crystal; symmetry; method; density [g cm⁻³]; energy relative to competing phases [meV per atom]
BaVTeO6; #163; r2SCAN+U; 5.09; 27